First-principles data

[LAK] cubic CaTaO3 (Pm-3m): DOS near EF (about ±0.2 eV) = 0.233 states/eV per atom
[WC] orthorhombic Re3Cr3Pt2 (Amm2): DOS near EF (about ±0.2 eV) = 0.927 states/eV per atom